Formula, System, Functional, Remark, d(C–H) at the transition state for the bond being cleaved [Å], "ν‡ (magnitude of the imaginary frequency, fixed slab) [cm-1]", net Bader charge of the adsorbate at the transition state [e], ΔE_ZPE‡ for the forward reaction [eV]
the reaction CH3CHO* → CH3CO* + H* on Al/Cu-terminated η2-CuAl(001) (axes b < c < a), -, rev-vdW-DF2, -, 1.83, 521, -1.61, -0.16
the reaction Ir(Me-amd)(CO)2* → Ir(CH3NC(CH3)NCH2)(CO)2* + H* on Ir(111) precovered with 23.6 B per nm², "1.61 nm² cell, Me-amd: N,N'-dimethylacetamidinate", rev-vdW-DF2, "the surface itself rearranges; the layer rearranges into a higher form than its reference, and a lower one may exist; the search may have missed a lower arrangement of the layer; the barrier may be too low, as DFT didn't follow the whole path", 1.77, 135, -1.16, -0.11
CH4* → CH3* + H* elementary reaction on Si-terminated CoSi2 ((111) facet) with a CH3 precoverage of 5.4 per nm², lateral cell area: 1.12 nm², rev-vdW-DF2, the surface itself rearranges, 1.42, 1286, -0.31, -0.11
surface reaction Ti(CH3)_ads → Ti(CH2)_ads + H_ads on C54-type TiSi2(131) terminated by both Si and Ti atoms (axis convention a < b < c), -, rev-vdW-DF2, -, 1.79, 225, -0.02, -0.14
the reaction Ru(CH2CHCH2)2(cod)* → Ru(CH2CHCH2)(CH2CHCH)(cod)* + H* on Ru(0001) precovered with 10.1 H per nm², "1.59 nm² cell, cod: 1,5-cyclooctadiene", rev-vdW-DF2, "the search may have missed a lower arrangement of the layer; the barrier may be too low, as DFT didn't follow the whole path", 1.51, 397, -0.38, -0.25
CH3CH2CH2CH3* → CH3CH2CH2CH2* + H* on Al/Cu-terminated θ-CuAl2(101), -, rev-vdW-DF2, -, 1.64, 918, -0.57, -0.17
reaction CoCp(CO)2* → Co(cyclo[CCHCHCHCH])(CO)2* + H* on Co/Si-terminated CoSi(100) precovered with 20.5 Co per nm², lateral cell area: 1.56 nm², rev-vdW-DF2, -, 1.69, 532, -1.81, -0.17
reaction iPr-amd* → CH3CH(CH3)NC(CH3)NC(CH3)CH3* + H* on Al-terminated NiAl(100), "iPr-amd: N,N'-diisopropylacetamidinate", rev-vdW-DF2, -, 1.61, 601, -2.46, -0.21
reaction Ni(CH2CHCH2)(Cp)* → Ni(cyclo[CCHCHCHCH])(CH2CHCH2)* + H* on Ni/Si-terminated NiSi(111) precovered with 2.6 Si per nm², lateral cell area: 1.16 nm², rev-vdW-DF2, -, 1.52, 1438, -1.31, -0.17
the reaction CH3C(CH2)CH2* → tmm* + H* on Al-terminated Ni2Al3(10-11), tmm: trimethylenemethane, rev-vdW-DF2, -, 1.68, 849, -1.64, -0.15
the reaction C6H6* → cyclo[CCHCHCHCHCH]* + H* on Pt(111), -, rev-vdW-DF2, -, 1.73, 780, 0.17, -0.18
reaction Mo(CH2CHCH2)Cp(CO)2* → Mo(cyclo[CCHCHCHCH])(CH2CHCH2)(CO)2* + H* on Mo(321) precovered with 1.8 CH2CHCH2 per nm², lateral cell area: 1.67 nm², rev-vdW-DF2, "the layer rearranges into a higher form than its reference, and a lower one may exist; the search may have missed a lower arrangement of the layer", 1.51, 1191, -3.52, -0.18